Task: estimate the HSE06 result for C8H8ClN3O5Ru (P-1, No. 2).
Answer: calculated Eg^dir 3.46 eV and calculated SOC-corrected band gap 3.36 eV

Q: What does r2SCAN give for MnFeSi (P-62m)?
A: The average QTAIM charge of Mn is 0.55 e, the average QTAIM charge of Fe is -0.13 e and the average QTAIM charge of Si is -0.42 e.

Task: estimate the r2SCAN result for Ba5Nb5O14 (P2/m).
Answer: 5d-projected local density of states at the Fermi level per eV per barium atom 0.059, 4d-projected local density of states at the Fermi level per eV per niobium atom 1.00 and 2p-projected local density of states at the Fermi level per eV per oxygen atom 0.057

Task: estimate the r2SCAN result for SrScGe (P4/nmm, No. 129).
Answer: modulus of the scandium nuclear quadrupole coupling e²Qq/h 5.03 MHz, highest pure quadrupole resonance frequency of scandium 1.08 MHz, Vzz(Ge) 2.91 ×10²¹ V/m², EFG asymmetry parameter η at the Ge site 0.00, modulus of the germanium nuclear quadrupole coupling e²Qq/h 13.8 MHz and highest pure quadrupole resonance frequency of germanium 2.29 MHz